DFT results

Compound	Symmetry	System	Method	Result
SnGe7Te8	Cm	-	r2SCAN+rVV10	reciprocal of the direction-averaged inverse hole effective mass 0.377 mₑ
GaSb3N4	P-43m	-	r2SCAN	density of states within about 0.2 eV of the Fermi energy 0.406 states/eV per atom
MgSiNSb	P3m1	+1% uniaxial strain along [0001]	HSE06	calculated minimum direct band gap 0.753 eV
MnFe3Pd4	I4/mmm	-	PET-OMat-S (machine-learned potential)	average volume per atom 14 Å³/atom